When In2B3As3Sb2 (Imm2) is calculated with PET-OMat-S (machine-learned potential), the bulk modulus is 69 GPa.
When Cs2MgPb (Cmcm) is calculated with GGA-PBEsol, the bulk modulus is 11 GPa.
When Sc2SbTe (R-3m) is calculated with LDA, the bulk modulus is 75 GPa.
When La2AuCdSi2 (P-6m2) is calculated with SevenNet-0 (machine-learned potential), the bulk modulus is 73 GPa.
When Ac2NOCl (P3m1) is calculated with GGA-PBEsol, the bulk modulus is 65 GPa.
When calcium iron gallium carbide (Ca2Fe2Ga2C) (C2/m) is calculated with PET-OMat-S (machine-learned potential), the bulk modulus is 60 GPa.
We ran r²SCAN on titanium platinum germanide (TiPtGe) (P2_1/m) (cell parameters taken from VPtGe) and found that its bulk modulus is 226 GPa.
We ran r²SCAN on the Lu-Fe-Zn compound Lu4FeZn3 (P4/mmm) and found that its bulk modulus is 81 GPa.
We ran rVV10 on Pt4SSe6Te (P3m1) and found that its bulk modulus is 54 GPa.
When LaY2RhPd2Al3 (Amm2) is calculated with MACE-MPA-0 (machine-learned potential), the bulk modulus is 78 GPa.
We ran MACE-MPA-0 (machine-learned potential) on hafnium palladium silicide (Hf3Pd4Si4) (Immm) and found that its bulk modulus is 174 GPa.
We ran GGA-PBEsol on calcium magnesium oxide (Ca2MgO3) (P-3m1) and found that its bulk modulus is 126 GPa.